DFT results

Task: estimate the WC result for Pd2SnSe3 [P-3].
Answer: mean density of states in a window of roughly ±0.4 eV centred on EF 0.498 states/eV per atom

Q: What does BEEF-vdW give for Cl substituting for Se (next to 1 Ge and 1 Sb) in GeSb3Se6 [P1] (1 in 18) (remark: doubtful: the cells may differ in a second way, such as a distortion that only some of them made, so their differences needn't come from the stated change)?
A: The mean density of states in a window of roughly ±0.4 eV centred on EF is 0.444 states/eV per atom.

Task: estimate the MS-PBEl result for a neutral vacancy on the Os sublattice (6-fold site) in C14 YbOs2 (36 atoms per supercell).
Answer: mean density of states in a window of roughly ±0.4 eV centred on EF 1.005 states/eV per atom

Q: What does r²SCAN+D3(BJ) give for neutral Y on the Mg site (site 2 of 3) in CaMg5Y4 [P4/mmm] (40 atoms per supercell)?
A: The mean density of states in a window of roughly ±0.4 eV centred on EF is 0.971 states/eV per atom.

Q: What does GGA-PBEsol give for a neutral vacancy on the Sc sublattice (site 2 of 3) in Sc5ZrSb6 [C2/m] (48 atoms per supercell)?
A: The mean density of states in a window of roughly ±0.4 eV centred on EF is 0.286 states/eV per atom.

Task: estimate the GGA-PBEsol result for neutral Nb on the Ru site in NbRu2Fe [Fm-3m] (32 atoms per supercell).
Answer: mean density of states in a window of roughly ±0.4 eV centred on EF 0.817 states/eV per atom, spin polarisation near the Fermi level -20.25 %, total spin magnetic moment of the cell 33.36 μ_B and largest on-site spin moment 3.112 μ_B

Q: What does rMS-RPBEl give for a Bi-on-Ru substitution in RuSn2 [I4/mcm] (dopant: Bi, 12.5%)?
A: The mean density of states in a window of roughly ±0.4 eV centred on EF is 0.517 states/eV per atom.

Task: estimate the GGA-PBEsol result for a B-on-C substitution (site 1 of 2) in V4GaC3 [P6_3/mmc] (dopant: B, 16.7%).
Answer: mean density of states in a window of roughly ±0.4 eV centred on EF 0.400 states/eV per atom

Task: estimate the TM result for a neutral vacancy on the Mo sublattice in NbMoO4 [I-4m2] (30 atoms per supercell).
Answer: mean density of states in a window of roughly ±0.4 eV centred on EF 0.435 states/eV per atom

Q: What does r²SCAN give for neutral Cu on the Ti site in Ti2CoCuAl4 [R-3m] (32 atoms per supercell)?
A: The mean density of states in a window of roughly ±0.4 eV centred on EF is 0.625 states/eV per atom.

Task: estimate the r²SCAN+SOC result for Mo4Ni3 [Cmmm].
Answer: mean density of states in a window of roughly ±0.4 eV centred on EF 1.087 states/eV per atom

Task: estimate the HSE result for a neutral vacancy on the Mn sublattice in Mo4MnB2Si [Fmmm] (32 atoms per supercell) (remark: not the ground state).
Answer: mean density of states in a window of roughly ±0.4 eV centred on EF 0.390 states/eV per atom, spin polarisation near the Fermi level 17.96 %, total spin magnetic moment of the cell 8.427 μ_B and largest on-site spin moment 3.296 μ_B